{"compound": "β-Si3N4", "space_group": "P63/m", "system": "Rh on Si's site, charge -2, spin 3/2, about Cs symmetry, nucleus: Rh with 4 N at 2.00 to 2.07 Å, part of the defect and with the most spin", "method": "HSE06", "remark": "transition-metal guests' couplings missed their lab check; the orbital term is left out, and may be large", "A_iso(¹⁰³Rh) [MHz]": 39.0, "anisotropic ¹⁰³Rh hyperfine constant b (A∥ = a + 2b) [MHz]": -4.32}
{"compound": "monoclinic ZrO2", "space_group": "P21/c", "system": "Rh on Zr's site, charge 0, spin 1/2, about C1 symmetry, nucleus: Rh with 6 O at 1.90 to 2.21 Å, part of the defect and with the most spin", "method": "PBEsol on HSE06 geometries", "remark": "transition-metal guests' couplings missed their lab check; the orbital term is left out, and may be large", "A_iso(¹⁰³Rh) [MHz]": 26.0, "anisotropic ¹⁰³Rh hyperfine constant b (A∥ = a + 2b) [MHz]": 20.9}
{"compound": "α-Al2O3", "space_group": "R-3c", "system": "rhodium incorporated on the aluminum sublattice, charge +1, spin 1/2, about C1 symmetry, nucleus: Rh with 6 O at 1.94 to 1.98 Å, part of the defect and with the most spin", "method": "HSE06", "remark": "transition-metal guests' couplings missed their lab check; the orbital term is left out, and may be large", "A_iso(¹⁰³Rh) [MHz]": 41.8, "anisotropic ¹⁰³Rh hyperfine constant b (A∥ = a + 2b) [MHz]": -23.7}